DFT results

Task: estimate the PBEsol result for AlInCu2O4 (space group R-3m) (under uniaxial strain of +3% in the [0001] direction) (remark: doubtful).
Answer: mean transverse normal strain -1.093 %